Compound	System	Functional	Remark	Equilibrium charge state with EF = E_VBM of GaN [e]	Thermodynamically stable charge state at EF = E_CBM in GaN [e]
Ga dangling bond (backed by three N) with added OH near the interface of SiO2 on the polar faces of GaN	0.7 Å inside GaN from interface 1, SiO2/GaN on the (0001) Ga face	HISS	one site in one model; shallow levels aren't counted; a lower structure may be missing; the passivant also bonds to other atoms; the defect moves or rebonds away from this site	2	0.00
a Si dangling bond (backed by three N) with P in place of the Si near the interface of Si3N4 on the polar faces of GaN	1.0 Å into the amorphous Si3N4 from interface 2, the N face, (000-1), of GaN against Si3N4	HISS	one site in one model; shallow levels aren't counted; a nearby site is lower; a lower state of another sort isn't counted	2	-1
an O vacancy near the interface of Al2O3 on GaN(0001)	4.7 Å into the amorphous Al2O3 from interface 2, the N face, (000-1), of GaN against Al2O3, at a site bonded to 3 Al	DFT-r2SCAN	one site in one model; shallow levels aren't counted; includes a wider rearrangement of the stack; a lower structure may be missing	2	1
single nitrogen vacancy near the interface of fully strained Al0.25Ga0.75N on (0001)-oriented GaN	1.6 Å into the Al0.25Ga0.75N from interface 2, the N face, (000-1), of GaN against Al0.25Ga0.75N, at a site bonded to 1 Al + 3 Ga	DFT-HSE06	one site in one model; shallow levels aren't counted	3	0.00
interstitial H near the interface of pseudomorphic Al0.5Ga0.5N on GaN(0001)	2.4 Å into the Al0.5Ga0.5N from interface 1, the Ga face, (0001), of GaN against Al0.5Ga0.5N, bonded to 1 N at charge +1, bonded to 2 Al + 1 Ga at charge -1	HISS	one site in one model; shallow levels aren't counted; its depth differs with its charge	1	-1
interface-adjacent H interstitial in the Al2SiO5/GaN(0001) heterostructure	5.1 Å into the GaN from interface 2, the N face, (000-1), of GaN against Al2SiO5, bonded to 1 Ga + 1 N at charge +1, bonded to 3 Ga at charge -1	HISS	one site in one model; shallow levels aren't counted	1	-1